Computed values

## Mg4ZrAg (P4/mmm)
DFT (PBEsol) results
formation enthalpy: -0.07 eV per atom

## CuAgSn (R-3m)
PET-MAD-S 1.6 (machine-learned potential) results
G_Hill: 21.96 GPa
Hill Young's modulus EH: 60.29 GPa
C11: 130.4 GPa
C12: 63.08 GPa
C13: 51.39 GPa
C33: 120.2 GPa

## Ga3ScO6 (R-3)
HSE06 hybrid DFT results
computed energy gap: 4.41 eV

## TaW5 (Cmmm), under uniaxial strain of -3.6% in the [001] direction
DFT (PBEsol) results
mean atomic volume: 15.7 Å³ per atom

## MnSF (P3m1)
HSE06 hybrid DFT results
remark: not the ground state; doubtful: it includes the strain energy of another functional's geometry
formation enthalpy: -1.49 eV per atom

## Cd3Zn2SeTe4 (I-4m2)
r2SCAN meta-GGA results
remark: without LO-TO splitting
highest phonon wavenumber at q = 0 (without LO–TO splitting): 192 cm^-1

## Hg3Zn2Te5 (R3m)
Stillinger-Weber (force field) results
B0: 47 GPa

## Sr2Al3Ga5S14 (P1)
HSE06 hybrid DFT results
theoretical density: 2.958 g/cm³
average nearest-neighbor distance: 2.303 Å
length of lattice vector a: 6.832 Å
b: 9.894 Å
unit-cell parameter c: 9.906 Å
mean separation ⟨d⟩ between gallium and its 4 closest neighbors: 2.284 Å